Simulation summary

* Sr3PBr3 in Pm-3m: PBEsol mean electron effective mass 0.38 electron masses
* Ba2PdSe in R-3m: WC (remark: doubtful) mean electron effective mass 0.28 electron masses
* Ba2CdSe2F2 in P-4m2: GLLB-SC mean electron effective mass 0.36 electron masses
* CdHg5S4Se2 in P1: BEEF-vdW mean electron effective mass 0.48 electron masses
* indium gallium aluminum phosphide (InGa3AlP5) in Imm2: PBEsol mean electron effective mass 0.27 electron masses
* B7P2As3Sb2 in R3m: TASK mean electron effective mass 0.31 electron masses
* SnSi2Ge3N8 in Pm: r2SCAN mean electron effective mass 0.31 electron masses
* MgZn2S2Te in Imm2: LDA mean electron effective mass 0.15 electron masses
* Sr2Ag2MgO2Se2 in I4/mmm: PBEsol mean electron effective mass 0.17 electron masses
* InPCl6 in P312: r2SCAN+D3(BJ) mean electron effective mass 1.27 electron masses
* gallium tantalum oxide (GaTaO4) in Cmmm: PBEsol mean electron effective mass 0.60 electron masses
* SiBiSe3 in P-31m: TASK mean electron effective mass 0.46 electron masses
* SrAg2Se2 in P-3m1: N12 mean electron effective mass 0.09 electron masses
* magnesium gallium hafnium oxide (MgGa2HfO6) in R3: AM05 mean electron effective mass 0.37 electron masses
* barium calcium molybdenum oxide (BaCaMo2O8) in I-4: LDA (remark: doubtful) mean electron effective mass 2.04 electron masses
* BAl2P2Sb in P3m1: WC mean electron effective mass 0.35 electron masses
* magnesium mercury sulfide (MgHgS2) in R-3m: r2SCAN mean electron effective mass 0.29 electron masses
* magnesium niobium oxide (MgNb2O6) in C2/m: N12 (remark: doubtful) mean electron effective mass 1.57 electron masses
* Ba2CaS3 in Immm: r2SCAN (remark: doubtful) mean electron effective mass 0.44 electron masses
* Pb5SSe3Te in I4mm: PBEsol (remark: doubtful: the gap is so narrow that the bands may be inverted) mean electron effective mass 0.53 electron masses
* Mg2GeSiAs4 in I-42m: HSE06 mean electron effective mass 0.09 electron masses
* cesium rubidium indium chloride (CsRb2InCl6) in R3: r2SCAN mean electron effective mass 0.74 electron masses
* sodium tantalum fluoride (NaTaF6) in P42/mcm: r2SCAN (remark: doubtful) mean electron effective mass 6.38 electron masses
* cadmium beryllium selenide (CdBeSe2) in Cm: r2SCAN mean electron effective mass 0.18 electron masses
* Cd2Mg2STe3 in P3m1: HSE06 mean electron effective mass 0.18 electron masses
* scandium indium aluminum nitride (ScIn2AlN4) in P2/m: TASK mean electron effective mass 0.21 electron masses
* rubidium zinc bismuth fluoride (RbZnBiF6) in P312: r2SCAN mean electron effective mass 1.10 electron masses
* strontium platinum oxide (SrPtO3) in Imma: r2SCAN mean electron effective mass 1.88 electron masses
* sodium silver indium chloride (NaAg2InCl6) in R3: N12 mean electron effective mass 0.44 electron masses
* Al6P2AsSb3 in P3m1: HISS mean electron effective mass 0.25 electron masses
* Ca5Sb2OTe in P4/mmm: LDA mean electron effective mass 0.18 electron masses
* strontium bismuth tantalum oxide (Sr2BiTaO6) in C2/m: r2SCAN+D3(BJ) mean electron effective mass 0.50 electron masses